Computed values

compound & system & functional & VBM depth below vacuum [eV] \\
\hline
InS & sheet, two layers, parallel, S over S & HSE06@PBE & 6.69 \\